Computed values

At the DFT (r2SCAN) level, a Ga atom (bonded to 5 O; 3.40 Å from the defect) at interstitial H (charge -1; as a hydroxyl; nearest metals Ga at 2.4 Å, Zn at 2.5 Å, Zn at 2.5 Å, Zn at 2.9 Å and Ga at 3.1 Å) in amorphous InGaZnO4 of low density (5.53 g/cm³) (remark: such values missed their lab check; a learned potential made the glass; it may ionize in a larger cell; metals trap two of the electrons, and in HSE06 such forms are almost never as stable as charge +1; includes a lasting rearrangement of the glass; the sign means little, as η is near 1) shows a ⁷¹Ga QCC (C_Q) of -14.2 MHz and an EFG asymmetry parameter η of 0.96.